PET-OMat-S (machine-learned potential) predicts that Cu3Ni3In2Sb2 in Pmm2 has a VRH shear modulus G of 31.48 GPa, a Hill Young's modulus E_H of 85.51 GPa, a ν_VRH of 0.358, a polycrystalline longitudinal sound velocity of 4.121 km s⁻¹, a transverse elastic wave velocity in the polycrystal of 1.937 km s⁻¹ and a Θ_D (elastic) of 254.3 K.

GFN1-xTB (tight binding) predicts that Ga3PAs2 in I-4m2 has a VRH shear modulus G of 31.87 GPa, a Hill Young's modulus E_H of 81.33 GPa, a stiffness matrix element C11 of 108.5 GPa, a stiffness matrix element C12 of 27.84 GPa, a stiffness matrix element C13 of 45.30 GPa and a stiffness matrix element C33 of 90.10 GPa.